DFT results

rhombohedral perovskite LaAlO₃, (112̄0) face, 8.0 Å film by GGA-PBEsol -> E_vac − E_VBM 6.22 eV
zinc-blende FeN, (110) face, 10.3 Å film by RPBE (remark: doubtful: it includes the strain energy of another functional's geometry) -> surface energy σ 1.32 J/m²
FeCoNi (I4mm) by BLYP -> DOS near EF (about ±0.2 eV) 1.098 states/eV per atom, mean magnitude of the group velocity on the Fermi surface 2.686 10⁵ m/s, DOS spin polarization near EF -67.45 %, highest spin moment of any atom 2.549 μB
trigonal MgCd₂O₃ (P3m1), (112̄0) face, 8.7 Å film by GGA-PBE -> computed band gap 0.92 eV
wurtzite CdS (P63mc), Sb substituting for Cd, 5.56% Sb by GGA-PBEsol (remark: doubtful: the moment doesn't fit the electron count, so bands are partly filled on this k-mesh) -> net magnetic moment of the simulation cell (spin only) 0.747 μB, highest spin moment of any atom 0.202 μB
KCaCO₃F, (112̄0) thin film, about 8 Å thick by GGA-PBEsol -> E_vac − E_CBM 1.78 eV
trigonal TaNbCN (P3m1), neutral carbon-on-nitrogen antisite (CN), 36-atom cell, from the pure elements by GGA-PBE -> formation enthalpy 2.07 eV
rhombohedral LiCo₃Fe₃Si₃Ge (R3m) by WC -> magnetic moment 0.53 Bohr magnetons per atom
tetragonal Sr₂HfTiO₆ (I4/m) by GGA-PBE -> lowest zone-centre optic mode frequency (negative when imaginary) -39.84 1/cm
Ti, (0001) thin film, about 12 Å thick, with Nb for the outermost Ti by GGA-PBEsol -> vacuum work function 3.44 eV
cuprite (Cu₂O), (111) face, 9.8 Å film by DFT-LDA -> E_vac − E_CBM 4.72 eV; vs measured: Cu2O (cuprite, Pn-3m): electron affinity = 3.1 eV (300 K, approximate)
trigonal Pb₃SeTe₂ (P3̄m1), (112̄0) face, 6.8 Å film by GGA-PBE -> average nearest-neighbor distance 3.096 Å, geometric slab thickness excluding atomic radii 4.587 Å, closest atom–atom distance 2.975 Å